First-principles data

When PbAl2O5 in Cmcm, #63 is calculated with r2SCAN, the atomic volume is 11.6 Å³/atom. We ran r2SCAN on Ca2Pd3Cu in R-3m, #166 and found that its atomic volume is 18.2 Å³/atom. We ran r2SCAN on CaAu in Cmcm, #63 and found that its atomic volume is 25.1 Å³/atom. When YFe2Si2 in I4/mmm is calculated with PBEsol, the atomic volume is 14.5 Å³/atom.